Computed values

TlAuI6 (P-1) / r2SCAN+rVV10 shifted to the HSE06 gap / n(0): 2.89 / electronic part of the relative permittivity (εel): 8.33 / RI at 589 nm: 3.61 / optical birefringence (λ → ∞): 0.651 / birefringence at 589 nm: 1.589 / direct optical absorption onset E_onset at 1 μm⁻¹: 1.61 eV
CaCoF5 (Cm) / r2SCAN+U shifted to the HSE06 gap / n(0): 1.54 / electronic part of the relative permittivity (εel): 2.38 / RI at 589 nm: 1.57 / optical birefringence (λ → ∞): 0.075 / birefringence at 589 nm: 0.085 / Abbe value: 31
Cl6 Ho1 Sr1 Tl1 (P-31c, No. 163) / r2SCAN+rVV10 shifted to the HSE06 gap / n(0): 1.74 / electronic part of the relative permittivity (εel): 3.02 / RI at 589 nm: 1.77 / optical birefringence (λ → ∞): 0.023 / birefringence at 589 nm: 0.024 / Abbe value: 33
Br3 N1 W1 (P-1, No. 2) / r2SCAN+rVV10 shifted to the HSE06 gap / n(0): 2.47 / electronic part of the relative permittivity (εel): 6.09 / RI at 589 nm: 3.04 / optical birefringence (λ → ∞): 0.184 / birefringence at 589 nm: 0.362 / direct optical absorption onset E_onset at 1 μm⁻¹: 2.25 eV
M'-type EuTaO4 / r2SCAN shifted to the HSE06 gap / n(0): 2.02 / electronic part of the relative permittivity (εel): 4.07 / RI at 589 nm: 2.06 / optical birefringence (λ → ∞): 0.104 / birefringence at 589 nm: 0.111 / Abbe value: 31
Al1 Se6 Y3 (Cmc21, No. 36) / r2SCAN+rVV10 shifted to the HSE06 gap / n(0): 2.55 / electronic part of the relative permittivity (εel): 6.51 / RI at 589 nm: 2.73 / optical birefringence (λ → ∞): 0.061 / birefringence at 589 nm: 0.085 / direct optical absorption onset E_onset at 1 μm⁻¹: 2.82 eV
Sr4CoFeO8 (Cmmm) / r2SCAN+U shifted to the HSE06 gap / n(0): 2.84 / electronic part of the relative permittivity (εel): 8.08 / RI at 589 nm: 1.82 / optical birefringence (λ → ∞): 0.537 / birefringence at 589 nm: 1.120 / direct optical absorption onset E_onset at 1 μm⁻¹: 1.41 eV
TcC4H6S4 (C2/m, No. 12) / r2SCAN+rVV10 shifted to the HSE06 gap / n(0): 2.31 / electronic part of the relative permittivity (εel): 5.34 / RI at 589 nm: 2.56 / optical birefringence (λ → ∞): 0.703 / birefringence at 589 nm: 1.112 / direct optical absorption onset E_onset at 1 μm⁻¹: 2.61 eV
Br6 Ca2 Sr1 (C2/m, No. 12) / r2SCAN+rVV10 shifted to the HSE06 gap / n(0): 1.76 / electronic part of the relative permittivity (εel): 3.10 / RI at 589 nm: 1.79 / optical birefringence (λ → ∞): 0.031 / birefringence at 589 nm: 0.033 / Abbe value: 34
Br5 Cs2 Cu1 (I4mm, No. 107) / r2SCAN+rVV10 shifted to the HSE06 gap / n(0): 2.74 / electronic part of the relative permittivity (εel): 7.50 / RI at 589 nm: 0.90 / optical birefringence (λ → ∞): 0.803 / birefringence at 589 nm: 0.297 / direct optical absorption onset E_onset at 1 μm⁻¹: 1.13 eV
Au1 S1 (C2/m, No. 12) / r2SCAN+rVV10 shifted to the HSE06 gap / n(0): 3.25 / electronic part of the relative permittivity (εel): 10.5 / RI at 589 nm: 4.38 / optical birefringence (λ → ∞): 0.960 / birefringence at 589 nm: 2.263 / direct optical absorption onset E_onset at 1 μm⁻¹: 1.90 eV
BiMg2O2(PO4) (Pnma) / r2SCAN shifted to the HSE06 gap + spin-orbit coupling / n(0): 1.85 / electronic part of the relative permittivity (εel): 3.42 / RI at 589 nm: 1.89 / optical birefringence (λ → ∞): 0.083 / birefringence at 589 nm: 0.097 / Abbe value: 33
F4 K1 Mn1 (P21/c, No. 14) / r2SCAN+U shifted to the HSE06 gap / n(0): 1.53 / electronic part of the relative permittivity (εel): 2.36 / RI at 589 nm: 1.56 / optical birefringence (λ → ∞): 0.039 / birefringence at 589 nm: 0.033 / Abbe value: 26
BiAmO2Cl2 (P4mm) / r2SCAN shifted to the HSE06 gap / n(0): 2.10 / electronic part of the relative permittivity (εel): 4.42 / RI at 589 nm: 2.16 / optical birefringence (λ → ∞): 0.094 / birefringence at 589 nm: 0.115 / direct optical absorption onset E_onset at 1 μm⁻¹: 2.78 eV
Sr2Co(OH)6 (P21/c) / r2SCAN+U shifted to the HSE06 gap / n(0): 1.69 / electronic part of the relative permittivity (εel): 2.87 / RI at 589 nm: 1.71 / optical birefringence (λ → ∞): 0.006 / birefringence at 589 nm: 0.006 / Abbe value: 54
BaSrMn2O6 (P63/mmc) / r2SCAN+U shifted to the HSE06 gap / n(0): 2.30 / electronic part of the relative permittivity (εel): 5.29 / RI at 589 nm: 2.42 / optical birefringence (λ → ∞): 0.116 / birefringence at 589 nm: 0.144 / Abbe value: 14
NaLiCd2Cl6 (R3) / r2SCAN shifted to the HSE06 gap / n(0): 1.78 / electronic part of the relative permittivity (εel): 3.17 / RI at 589 nm: 1.81 / optical birefringence (λ → ∞): 0.005 / birefringence at 589 nm: 0.005 / Abbe value: 34
Cr1 O3 (C2/c, No. 15) / r2SCAN+rVV10 shifted to the HSE06 gap / n(0): 2.16 / electronic part of the relative permittivity (εel): 4.65 / RI at 589 nm: 2.27 / optical birefringence (λ → ∞): 0.139 / birefringence at 589 nm: 0.131 / Abbe value: 14 [lab value: Cr1 O3 (Ama2): refractive index = 1.634 (film, at 193 nm)]
B1 Ca1 O5 Ta1 (C2/c, No. 15) / r2SCAN shifted to the HSE06 gap / n(0): 1.96 / electronic part of the relative permittivity (εel): 3.86 / RI at 589 nm: 2.00 / optical birefringence (λ → ∞): 0.036 / birefringence at 589 nm: 0.037 / Abbe value: 35
SrBeHf2N4 (Cmcm) / r2SCAN shifted to the HSE06 gap / n(0): 2.63 / electronic part of the relative permittivity (εel): 6.89 / RI at 589 nm: 2.84 / optical birefringence (λ → ∞): 0.122 / birefringence at 589 nm: 0.265 / direct optical absorption onset E_onset at 1 μm⁻¹: 2.40 eV
Ba1 S4 Tm2 (Pnma, No. 62) / r2SCAN+rVV10 shifted to the HSE06 gap / n(0): 2.34 / electronic part of the relative permittivity (εel): 5.48 / RI at 589 nm: 2.45 / optical birefringence (λ → ∞): 0.044 / birefringence at 589 nm: 0.057 / direct optical absorption onset E_onset at 1 μm⁻¹: 3.46 eV
C12H17Cl2N2O3Re (P1, No. 1) / r2SCAN+rVV10 shifted to the HSE06 gap / n(0): 1.73 / electronic part of the relative permittivity (εel): 3.00 / RI at 589 nm: 1.77 / optical birefringence (λ → ∞): 0.067 / birefringence at 589 nm: 0.080 / direct optical absorption onset E_onset at 1 μm⁻¹: 2.67 eV
Br6 Cd1 Hf1 (P-31c, No. 163) / r2SCAN+rVV10 shifted to the HSE06 gap / n(0): 2.03 / electronic part of the relative permittivity (εel): 4.10 / RI at 589 nm: 2.10 / optical birefringence (λ → ∞): 0.033 / birefringence at 589 nm: 0.042 / Abbe value: 18
O3 U1 (Pm-3m, No. 221) / r2SCAN shifted to the HSE06 gap + spin-orbit coupling / n(0): 2.18 / electronic part of the relative permittivity (εel): 4.74 / RI at 589 nm: 2.28 / direct optical absorption onset E_onset at 1 μm⁻¹: 3.46 eV / calculated energy difference ΔE (absorption onset minus band gap): 1.06 eV / direct optical absorption onset E_onset at 10 μm⁻¹: 3.76 eV